Crystal, Symmetry, Case, Method, Remark, Result
Ca₂PtAuP₂, P6̄m2, "under biaxial strain of +4.5% in the (001) plane, other dimensions fixed", LAK, -, density of states within about 0.2 eV of the Fermi energy 0.240 states/eV per atom
ordered CdSe₀.₂₅Te₀.₇₅, P4/mmm, -, TASK, -, density of states within about 0.2 eV of the Fermi energy 0.212 states/eV per atom
V₃Ag₄, P6/mmm, constrained to the V₃Pd₄ lattice, DFT-HSE06, -, density of states within about 0.2 eV of the Fermi energy 0.512 states/eV per atom
D022 NbPd₃, I4/mmm, (110)-plane biaxial strain: -1%, DFT-PBEsol, -, "density of states within about 0.2 eV of the Fermi energy 0.463 states/eV per atom; mean carrier speed at the Fermi energy 4.597 10⁵ m/s; energy difference ΔE with respect to the unstrained lattice 3.953 meV atom⁻¹; average in-plane normal stress (+ tensile, − compressive) -4.274 GPa"
MgNi₂In, P6₃/mmc, -, HSE12, -, density of states within about 0.2 eV of the Fermi energy 0.437 states/eV per atom
CaFe2Si2, I4/mmm, "+2% uniaxial strain along [100], other dimensions held", HSE12, -, density of states within about 0.2 eV of the Fermi energy 0.294 states/eV per atom; spin polarisation near the Fermi level -21.51 %; largest single-site spin moment (m_max) 3.223 μB
V₅Mo₂, R3̄m, -, DFT-r2SCAN, doubtful, density of states within about 0.2 eV of the Fermi energy 1.192 states/eV per atom
ordered W₁.₅Mo₀.₅Ru, Cmmm, constrained to the Nb₃MoRu₂ lattice, BEEF-vdW, -, density of states within about 0.2 eV of the Fermi energy 1.012 states/eV per atom
SnCd₃SSe₃, R3m, under 1.5 GPa, DFT-HSE06, -, density of states within about 0.2 eV of the Fermi energy 0.057 states/eV per atom
YZrCu₂Sn₂, P6̄m2, -, optB88-vdW, -, density of states within about 0.2 eV of the Fermi energy 0.387 states/eV per atom
AuAg₂Zn, I4̄m2, -, WC, -, density of states within about 0.2 eV of the Fermi energy 0.269 states/eV per atom; mean carrier speed at the Fermi energy 13.23 10⁵ m/s
Si₂CGe, Pmn2₁, +1.2% strain applied along the [010] axis, DFT-PBEsol, -, density of states within about 0.2 eV of the Fermi energy 0.181 states/eV per atom; energy difference ΔE with respect to the unstrained lattice 1.192 meV atom⁻¹; applied uniaxial stress (σ > 0 for tension) 1.550 GPa
Heusler ScPd₂Sn, Fm3̄m, +3% strain applied along the [001] axis, rev-vdW-DF2, -, density of states within about 0.2 eV of the Fermi energy 0.516 states/eV per atom; mean carrier speed at the Fermi energy 4.716 10⁵ m/s; energy difference ΔE with respect to the unstrained lattice 1.422 meV atom⁻¹; applied uniaxial stress (σ > 0 for tension) 0.837 GPa
Pt₅GaP, P4/mmm, -3% strain applied along the [110] axis, DFT-r2SCAN, -, density of states within about 0.2 eV of the Fermi energy 0.178 states/eV per atom; energy difference ΔE with respect to the unstrained lattice 15.53 meV atom⁻¹; applied uniaxial stress (σ > 0 for tension) -11.45 GPa
MoSi2-type Cr₂Al, -, -, HSE12, -, density of states within about 0.2 eV of the Fermi energy 0.377 states/eV per atom; mean carrier speed at the Fermi energy 5.853 10⁵ m/s
LaNi2Ga, R-3m, -, vdW-DF2, -, density of states within about 0.2 eV of the Fermi energy 0.698 states/eV per atom; mean carrier speed at the Fermi energy 4.180 10⁵ m/s
YGa3, Pm-3m, on the lattice of YAl3, DFT-PBEsol, -, density of states within about 0.2 eV of the Fermi energy 0.401 states/eV per atom; mean carrier speed at the Fermi energy 7.724 10⁵ m/s
MgLa₂Y, P4mm, -, rMS-RPBEl, -, density of states within about 0.2 eV of the Fermi energy 1.297 states/eV per atom; mean carrier speed at the Fermi energy 2.723 10⁵ m/s
Sc₂GaC, P6₃/mmc, -, r2SCAN+SOC, -, density of states within about 0.2 eV of the Fermi energy 0.572 states/eV per atom
In₄NP₃, R3m, (0001)-plane biaxial strain: +1%, BEEF-vdW, "doubtful: the average over energy may be far from the value at the Fermi level itself, and can even change the other way", density of states within about 0.2 eV of the Fermi energy 0.056 states/eV per atom
2H-TaSe2, P63/mmc, +1.6% uniaxial strain along [1-100], TM, -, density of states within about 0.2 eV of the Fermi energy 0.808 states/eV per atom
Hf₂NiAl₃, R3̄m, -, LDA (VWN), -, density of states within about 0.2 eV of the Fermi energy 0.906 states/eV per atom
CaY3Pt4Cd2, C2, -, GAM, -, density of states within about 0.2 eV of the Fermi energy 0.580 states/eV per atom
HfTiSb, P4/nmm, -, DFT-HSE06, -, density of states within about 0.2 eV of the Fermi energy 0.423 states/eV per atom
Sc₃Ru₂Ga, P4/mmm, -, HISS, -, density of states within about 0.2 eV of the Fermi energy 0.349 states/eV per atom
1T-titanium(IV) telluride, P3̄m1, "[11̄00], [0001] shear strain component = +1.5%", DFT (LDA), -, density of states within about 0.2 eV of the Fermi energy 0.512 states/eV per atom; mean carrier speed at the Fermi energy 3.943 10⁵ m/s
Ta₄V₂C₃, P3m1, constrained to the Ta₄Nb₂C₃ lattice, DFT-r2SCAN, -, density of states within about 0.2 eV of the Fermi energy 0.360 states/eV per atom
HfAlC₂, P4/mmm, -2.4% strain applied along the [001] axis, HISS, -, density of states within about 0.2 eV of the Fermi energy 0.482 states/eV per atom; mean carrier speed at the Fermi energy 5.189 10⁵ m/s; energy difference ΔE with respect to the unstrained lattice 8.563 meV atom⁻¹; applied uniaxial stress (σ > 0 for tension) -9.903 GPa
CuAg, Fd3̄m, constrained to the PdAg lattice, HSE12, doubtful, density of states within about 0.2 eV of the Fermi energy 0.260 states/eV per atom
ordered W₀.₅Mo₀.₅O₂, Imm2, -, WC, -, density of states within about 0.2 eV of the Fermi energy 0.466 states/eV per atom
LaN2, I4/mmm, -, DFT-r2SCAN, -, density of states within about 0.2 eV of the Fermi energy 0.628 states/eV per atom; mean carrier speed at the Fermi energy 4.707 10⁵ m/s; directionally averaged bare plasma frequency 5.540 eV; ab-plane unscreened plasma frequency 4.666 eV; ω_p ∥ c 6.966 eV; ⟨ρλ⟩ (orientational average) 9.167 10⁻¹⁶ Ω m²
InSb3P2As2, Cm, on the lattice of InGa3P2As2, DFT-PBEsol, -, density of states within about 0.2 eV of the Fermi energy 0.386 states/eV per atom